Simulation summary

According to PBE, B3C6P2N (P1) has a mean electron effective mass of 0.82 m_e.
At the PBE+D3(BJ) level, a sheet of Cd2I3Cl (R-3m) (3 layers) shows a mean electron effective mass of 0.43 m_e.
According to LDA, 3R-WS2 has a mean electron effective mass of 0.56 m_e.
According to LDA, Ge2SSe (Pm) has a mean electron effective mass of 0.24 m_e.
At the PBE level, CdZn3SeSTe2 (Cm) shows a mean electron effective mass of 0.08 m_e.
At the LDA level, SnSiO4 (C2) shows a mean electron effective mass of 0.59 m_e.
According to r2SCAN+D3(BJ), a sheet of CuI (P4/nmm) (5 layers) has a mean electron effective mass of 0.24 m_e.
According to PBE, Al3GaSbAs3 (R3m) has a mean electron effective mass of 0.08 m_e.